DFT results

Q: What does HSE06 on r²SCAN geometries give for an O atom (bonded to 1 In, 1 Ga and 1 Zn; 2.24 Å from the defect) at interstitial H (charge -1; as a hydroxyl; nearest metals In at 2.5 Å, In at 2.7 Å, Ga at 2.9 Å, In at 3.0 Å and Ga at 3.0 Å) in a-InGaZnO4 at a low density of 5.53 g/cm³ (remark: such values missed their lab check; a learned potential made the glass; it may ionize in a larger cell; metals trap two of the electrons, and in HSE06 such forms are almost never as stable as charge +1)?
A: The ¹⁷O QCC (C_Q) is 5.73 MHz.